First-principles data

compound  symmetry  case  theory  remark  result
SnSi5Ge6  Pm, #6  neutral Ge interstitial (Ge_i), relative to the pure elements, supercell of 24 atoms  LAK  doubtful: it includes the strain energy of another functional's geometry  defect formation enthalpy ΔHf 4.64 eV
Al5P4As  Cm  neutral P-on-Al antisite (next to 2 As and 2 P), 30-atom cell, from the pure elements  PET-OMat-S (machine-learned potential)  -  defect formation enthalpy ΔHf 2.70 eV
WGeSi  C2/m  (100) surface, 4.1 Å film  DFT (PBEsol)  -  density of states within about 0.2 eV of the Fermi energy 0.527 states/eV per atom
Al3In2P2As3  Cm, #8  neutral As-on-In antisite defect (As_In) (next to 3 As and 1 P), relative to the pure elements, supercell of 30 atoms  PBE+D3(BJ)  doubtful: it includes the strain energy of another functional's geometry  defect formation enthalpy ΔHf 1.41 eV
indium fluoride  R-3c, #167  Sn incorporated on the In sublattice (Sn_In), site fraction 1/8  PBEsol+D3  doubtful: it includes the strain energy of another functional's geometry  substitutional energy 1.16 eV
Sn3La5  P6_3/mcm, #193  neutral Sn vacancy (V_Sn), 32-atom supercell  DFT (r2SCAN)  -  density of states within about 0.4 eV of the Fermi energy 1.019 states/eV per atom
GaAl5In2As5N3  Pm, #6  -  DFT (PBEsol)  -  calculated electronic band gap 0.00 eV
Ga3AlN4  Amm2  neutral Al vacancy, 32-atom cell, from the pure elements  DFT (PBEsol)  -  defect formation enthalpy ΔHf 9.21 eV
Mo3WSe3Te5  P3m1, #156  neutral Se vacancy (V_Se) (site 3 of 3), 36-atom supercell  rev-vdW-DF2  -  average nearest-neighbor outward relaxation at the defect site 0.229 angstrom; displacement d_max of the most displaced host atom 0.376 angstrom
MnVSi4  C2/m, #12  -  MACE-MPA-0 (machine-learned potential)  -  atomic volume 12.0 Å³ per atom
NbHfCN(11-20) surface  R3m, #160  slab thickness = 9.6 Å  DFT (PBE)  -  vacuum work function 3.33 eV
W2S5O  I4/mmm, #139  -  DFT (PBEsol)  -  ΔHf -0.35 eV atom⁻¹